Relaxed structures from a DFT study of the aqueous cleavage of the Si-O bond of Si(OSiH3)3-OH (a cluster model of SiO2) by NH3; 3 further explicit waters

They can include metastable forms and fragments. Learned potentials proposed many of the starting structures.

The reactants' complex (19 H, 1 N, 7 O and 4 Si atoms, singlet), relaxed in B3LYP-D4 in a continuum of water:
31
pbc="F F F"
Si -1.223 2.898 0.276
O -0.747 1.349 -0.051
Si 0.675 0.582 -0.442
O 1.774 1.793 -0.619
Si 3.016 2.591 0.102
O 1.108 -0.266 0.901
Si 0.937 -0.351 2.532
O 0.547 -0.355 -1.702
N 0.55 -2.94 -0.983
O -2.795 -0.659 -0.255
O -1.782 -0.914 -2.803
O -1.697 -2.956 0.744
H -1.238 3.705 -0.968
H -0.296 3.524 1.251
H -2.587 2.831 0.847
H 3.067 2.262 1.548
H 4.297 2.199 -0.535
H 2.808 4.048 -0.068
H 0.329 0.897 3.057
H 2.272 -0.548 3.144
H 0.066 -1.501 2.881
H -0.248 -3.029 -0.312
H 1.422 -3.201 -0.513
H 0.602 -1.921 -1.314
H 0.402 -3.568 -1.779
H -2.192 0.066 -0.001
H -2.581 -0.785 -1.213
H -2.042 -0.199 -3.402
H -0.886 -0.644 -2.435
H -1.436 -2.796 1.664
H -2.12 -2.11 0.446

The products' complex (19 H, 1 N, 7 O and 4 Si atoms, singlet), relaxed in B3LYP-D4 in a continuum of water:
31
pbc="F F F"
Si -2.154 -2.115 -1.309
O -1.381 -0.825 -0.597
Si -0.237 0.26 -1.041
O 0.122 -0.075 -2.593
Si 0.52 0.394 -4.118
O 1.101 0.074 -0.144
Si 2.535 -0.733 -0.016
O -1.1 2.118 2.136
N -0.845 1.825 -0.733
O 0.758 -1.145 3.173
O 1.428 1.523 3.174
O -1.772 -0.559 2.286
H -2.919 -1.651 -2.488
H -3.067 -2.675 -0.289
H -1.159 -3.132 -1.722
H -0.203 -0.474 -5.076
H 0.13 1.81 -4.326
H 1.981 0.246 -4.31
H 2.286 -2.163 0.28
H 3.284 -0.615 -1.29
H 3.306 -0.109 1.081
H -0.181 2.001 2.471
H -0.219 2.608 -0.929
H -1.771 2.041 -1.104
H -1.016 2.073 1.154
H -0.182 -1.022 2.881
H 0.699 -1.532 4.059
H 1.28 0.545 3.198
H 2.153 1.65 2.543
H -1.74 -0.761 1.333
H -1.635 0.42 2.315

An intermediate (19 H, 1 N, 7 O and 4 Si atoms, singlet), relaxed in B3LYP-D4 in a continuum of water:
31
pbc="F F F"
Si 0.246 -2.76 0.734
O -0.186 -1.372 -0.07
Si 0.675 0.077 -0.145
O 1.933 0.171 -1.24
Si 3.554 -0.06 -1.045
O 1.719 -0.382 1.157
Si 2.029 0.161 2.663
O 0.11 1.414 0.643
N -0.485 0.507 -1.723
O -3.92 1.277 -0.638
O -1.863 3.03 -0.287
O -2.982 -1.267 -0.222
H 0.173 -2.603 2.205
H -0.751 -3.778 0.321
H 1.595 -3.22 0.335
H 4.135 0.871 -0.048
H 3.872 -1.457 -0.663
H 4.174 0.22 -2.365
H 0.813 0.17 3.519
H 3.024 -0.753 3.282
H 2.602 1.533 2.656
H -3.6 0.356 -0.469
H -2.001 -1.313 -0.206
H -1.485 0.555 -1.511
H -0.228 1.401 -2.151
H -2.633 2.424 -0.439
H -4.632 1.422 0.004
H -1.69 3.442 -1.146
H -0.582 1.997 0.244
H -3.247 -1.854 -0.946
H -0.37 -0.207 -2.448

An intermediate (19 H, 1 N, 7 O and 4 Si atoms, singlet), relaxed in B3LYP-D4 in a continuum of water:
31
pbc="F F F"
Si -0.753 3.423 0.158
O -0.905 1.854 -0.305
Si -0.069 0.472 0.16
O 1.023 1.417 1.16
Si 1.95 1.517 2.482
O -1.166 -0.491 -0.931
Si -2.373 0.113 -1.874
O 1.219 -0.025 -0.831
N -0.602 -0.519 1.504
O 0.425 -3.075 1.275
O 1.581 -2.126 -2.459
O -0.481 -2.895 -1.13
H 0.554 4.006 -0.235
H -0.951 3.603 1.617
H -1.824 4.171 -0.55
H 1.25 0.985 3.686
H 3.218 0.75 2.326
H 2.299 2.938 2.742
H -2.954 -1.058 -2.586
H -1.888 1.067 -2.903
H -3.46 0.747 -1.089
H 2.065 0.336 -0.528
H 1.394 -3.092 1.295
H -0.461 -0.155 2.445
H -1.544 -0.9 1.43
H 0.166 -2.119 1.455
H 1.5 -1.276 -1.947
H 1.403 -1.896 -3.384
H 0.329 -2.762 -1.738
H -0.846 -1.909 -1.044
H -0.099 -3.101 -0.201

An intermediate (19 H, 1 N, 7 O and 4 Si atoms, singlet), relaxed in B3LYP-D4 in a continuum of water:
31
pbc="F F F"
Si 1.273 0.464 -3.044
O 0.331 0.128 -1.766
Si 0.112 -0.45 -0.164
O -0.691 0.907 0.37
Si -0.997 2.358 -0.339
O -0.876 -1.72 -0.575
Si -1.54 -2.18 -2.009
O -0.158 -1.135 1.709
N 1.795 -0.632 0.204
O 2.527 1.674 1.659
O 0.678 0.727 3.449
O -2.775 -1.632 2.148
H 2.641 -0.096 -2.86
H 1.393 1.933 -3.234
H 0.687 -0.122 -4.276
H -1.692 3.19 0.673
H -1.875 2.222 -1.527
H 0.258 3.044 -0.736
H -0.499 -2.574 -2.99
H -2.379 -1.106 -2.593
H -2.397 -3.357 -1.725
H 2.243 2.466 1.179
H 2.303 0.911 1.058
H 2.068 -1.298 0.924
H -1.121 -1.31 1.885
H -3.142 -1.982 1.321
H 1.377 1.161 2.898
H 0.136 -0.48 2.405
H 1.142 0.385 4.228
H 2.446 -0.687 -0.578
H -3.268 -0.811 2.304
